DFT-r2SCAN run on LaTlTe2 (space group R3m) finished: volume = 39 Å³ per atom